Simulation summary

Hg6SSe2Te3 (Pmm2, #25)
functional: N12
E_f: -0.13 eV atom⁻¹

TaWV2C4 (C2/m, #12)
functional: RPA@r²SCAN
E_f: -0.39 eV atom⁻¹

PdAuSn (F-43m, #216)
functional: vdW-DF-C09
remark: doubtful: it includes the strain energy of another functional's geometry
E_f: -0.01 eV atom⁻¹

chalcopyrite CuAlS2 (I-42d)
functional: RPA@r²SCAN
remark: doubtful: it includes the strain energy of another functional's geometry
E_f: -1.11 eV atom⁻¹

RhCo3O (Pm-3m)
functional: PBEsol
E_f: -0.08 eV atom⁻¹

Sc6In2BN (P4/mmm)
functional: r2SCAN
E_f: -0.92 eV atom⁻¹

Ca4Cu8GaGeAs6 (I-42m, #121)
functional: PBEsol
E_f: -0.52 eV atom⁻¹

Pd4Si (P4/nmm)
functional: MACE-MPA-0 (machine-learned potential)
E_f: -0.46 eV atom⁻¹

Ag2HgSnSe3Te (Cm)
functional: N12
E_f: -0.18 eV atom⁻¹

HfNbVTe6 (P3m1, #156)
functional: r²SCAN+rVV10
E_f: -0.62 eV atom⁻¹

Mn2Rh3Bi (P-3m1)
functional: TM
E_f: -0.18 eV atom⁻¹

Hf3TiC2Te2 (P-3m1, #164)
functional: LDA
remark: doubtful: it includes the strain energy of another functional's geometry
E_f: -0.92 eV atom⁻¹